Simulation summary

When WRh3 (space group Pm-3m, cubic) is calculated with HSEsol, the bulk modulus K is 349 GPa.